Calculated properties

At the PBE level, MnPdSi in P-62m shows a DOS within ~0.2 eV of E_F of 0.686 states/eV per atom, a spin polarization ratio near the Fermi energy of -25.26 % and a maximum spin magnetic moment on a single atom of 2.466 μ_B.
At the rSCAN level, MoHfTi2C4 in C2/m shows a DOS within ~0.2 eV of E_F of 0.320 states/eV per atom.
According to LDA, ReTaS4 in P-6m2 has a DOS within ~0.2 eV of E_F of 0.733 states/eV per atom and a maximum spin magnetic moment on a single atom of 0.000 μ_B.
According to PBE, NbBiSr2O6 in P4/mmm (at a pressure of 10 GPa) has a DOS within ~0.2 eV of E_F of 0.131 states/eV per atom.
At the PBE level, Ni4PdFe3Mn2 in P4mm (+1% [110] uniaxial strain) shows a DOS within ~0.2 eV of E_F of 0.791 states/eV per atom, a spin polarization ratio near the Fermi energy of -52.58 %, a maximum spin magnetic moment on a single atom of 3.541 μ_B, a strain energy E_s of 0.538 meV/atom and a σ (uniaxial, tension positive) of 1.265 GPa.
At the LDA level, Nb in Im-3m shows a DOS within ~0.2 eV of E_F of 1.452 states/eV per atom and a mean Fermi velocity ⟨v_F⟩ of 5.830 10⁵ m/s.
At the PBE level, ZnHf3 in Pmm2 shows a DOS within ~0.2 eV of E_F of 0.919 states/eV per atom and a mean Fermi velocity ⟨v_F⟩ of 2.081 10⁵ m/s.
According to r2SCAN, Pd2GeSi in P4mm (shear strain of +1.5% between the [110] and [001] directions) has a DOS within ~0.2 eV of E_F of 0.225 states/eV per atom, a mean Fermi velocity ⟨v_F⟩ of 7.881 10⁵ m/s, a strain energy E_s of 0.762 meV/atom and a shear stress of 1.063 GPa.
At the optB88-vdW level, PtCdSeTe in P4/mmm shows a DOS within ~0.2 eV of E_F of 0.396 states/eV per atom and a mean Fermi velocity ⟨v_F⟩ of 8.775 10⁵ m/s.
At the WC level, AlB2-type YB2 in P6/mmm (biaxially strained by +2.4% in the (0001) plane) shows a DOS within ~0.2 eV of E_F of 0.316 states/eV per atom and a mean Fermi velocity ⟨v_F⟩ of 6.021 10⁵ m/s.
At the r2SCAN+rVV10 level, Cr2Pb2Te5 in P-3m1 shows a DOS within ~0.2 eV of E_F of 0.240 states/eV per atom, a spin polarization ratio near the Fermi energy of 70.59 % and a maximum spin magnetic moment on a single atom of 3.376 μ_B.
At the LDA level, Al2B2N3As in R3m shows a DOS within ~0.2 eV of E_F of 0.095 states/eV per atom.